First-principles data

r²SCAN gives pyrite-type ruthenium disulphide (Pa-3) a min. optical phonon freq. at Γ (imag. as negative) of 176.1 cm^-1.